Calculated properties

- MnFe₂Co₃ (Cmmm), (010) facet, 4.0 Å thin film: HSE largest spin moment on one atom 3.925 μB
- MnPd₁₄Ag (P4/mmm), neutral boron in an interstitial position, supercell size: 32 atoms: HSE largest spin moment on one atom 4.446 μB
- Ti2CO, (110) film, about 8 Å thick, with V for the outermost Ti: HSE (remark: doubtful: the result may owe much to the strain of another method's geometry) largest spin moment on one atom 1.632 μB
- BaNd₂CoO₅ (Immm), (100) facet, 3.7 Å thin film: r²SCAN largest spin moment on one atom 2.871 μB
- CsErS₂ (R3̄m): PBEsol+SOC largest spin moment on one atom 2.603 μB, largest orbital moment on one atom, in size 3.982 μB
- K₂MnI₅ (I4mm), (100) facet, 8.3 Å thin film: r²SCAN+rVV10 largest spin moment on one atom 4.119 μB
- CsMnBr3 (P63/mmc): PBEsol+SOC (remark: not the ground state) largest spin moment on one atom 4.399 μB, largest orbital moment on one atom, in size 0.011 μB; vs measured: ordered moment = 3.5 μB (CsNiCl3 type, for Mn, 4.5 K)
- Ba2CrNbO6 (Fm-3m): DD-r²SCANH (remark: not the ground state) largest spin moment on one atom 2.839 μB